{"formula": "PbMgLa2O5", "sg": "No. 71", "case": "keeping the BaMgLa2O5 lattice", "xc": "PBEsol+D3", "hole mass (harmonic mean over directions) [m_e]": 0.899}
{"formula": "MgLaLuO4", "sg": "No. 39", "case": "external pressure of 4 GPa", "xc": "AM05", "remark": "doubtful", "hole mass (harmonic mean over directions) [m_e]": 1.808}
{"formula": "ordered LiIn0.5Al0.5STe0.5Se0.5", "sg": "No. 1", "xc": "DFT (PBEsol)", "remark": "doubtful", "hole mass (harmonic mean over directions) [m_e]": 1.488}
{"formula": "ordered YAgSe0.75S0.25Te", "sg": "No. 6", "case": "shear strain of +5.4% between the [001] and [010] directions", "xc": "r2SCAN+D3(BJ)-ATM", "hole mass (harmonic mean over directions) [m_e]": 0.610, "energy relative to the unstrained cell [meV/atom]": 5.028, "shear stress [GPa]": 1.083}
{"formula": "LaLiF4", "sg": "No. 123", "xc": "r2SCAN meta-GGA", "remark": "doubtful", "hole mass (harmonic mean over directions) [m_e]": 2.731}
{"formula": "FrAgSnCl2F4", "sg": "No. 5", "case": "(001) in-plane biaxial strain of +0.8%", "xc": "r2SCAN+rVV10", "remark": "doubtful", "hole mass (harmonic mean over directions) [m_e]": 6.109}
{"formula": "C22H12N2O2S", "sg": "P-1", "case": "at 0.5 GPa", "xc": "DFT-LDA", "remark": "doubtful", "hole mass (harmonic mean over directions) [m_e]": 5.850}
{"formula": "Sn2Mg3S4Se", "sg": "No. 160", "xc": "DFT (PBEsol)", "hole mass (harmonic mean over directions) [m_e]": 1.647}
{"formula": "CaGeAs2O8", "sg": "C2/m", "xc": "AM05", "remark": "doubtful", "hole mass (harmonic mean over directions) [m_e]": 1.964}
{"formula": "AgBC4N4 (silver tetracyanoborate)", "sg": "No. 215", "case": "external pressure of 1.5 GPa", "xc": "WC", "remark": "doubtful", "hole mass (harmonic mean over directions) [m_e]": 3.637}
{"formula": "TiSOCl6", "sg": "No. 2", "case": "(001) in-plane biaxial strain of -1%", "xc": "r2SCAN+D3(BJ)", "hole mass (harmonic mean over directions) [m_e]": 2.473, "energy relative to the unstrained cell [meV/atom]": 0.447, "mean in-plane stress, positive in tension [GPa]": -0.173}
{"formula": "ordered In0.125Ga0.375Al0.5As", "sg": "No. 5", "xc": "DFT (PBEsol)", "hole mass (harmonic mean over directions) [m_e]": 0.146}